Compound & Symmetry & Case & Functional & Result \\
\hline
MgZnO$_{2}$ & R-3m, No. 166 & -0.75% uniaxial strain along [0001] & PBE+U+D3(BJ)-ATM & lowest q = 0 optical phonon frequency ν$_{opt}$ (minus sign if imaginary) 168.4 cm-1; relative permittivity ε$_{r}$ (electronic contribution, averaged over directions) 4.017 \\
rock-salt TiN & Fm-3m & -4.5% biaxial strain in the (001) plane & PBE & lowest q = 0 optical phonon frequency ν$_{opt}$ (minus sign if imaginary) 432.5 cm-1 \\
InGaSSe & - & sheet & PBE & lowest q = 0 optical phonon frequency ν$_{opt}$ (minus sign if imaginary) 50.81 cm-1 \\
In$_{2}$PAs & P3m1, No. 156 & +3% biaxial strain in the (0001) plane & PBEsol & lowest q = 0 optical phonon frequency ν$_{opt}$ (minus sign if imaginary) 29.62 cm-1 \\